| Compound | Space group | Case | Method | Result |
|---|---|---|---|---|
| HfRh4Zn2Al | P4/mmm | In substituting for Al, 1 in 4 | HSE06 hybrid DFT | substitution energy 1.4 eV |
| rhombohedral Ru2RhCoAl4 | R-3m | V_Co^{×}, cell size N_atoms = 32 | r2SCAN meta-GGA | mean outward displacement of first-shell atoms from the defect site 0.022 angstrom; largest atomic shift in the host crystal 0.024 angstrom |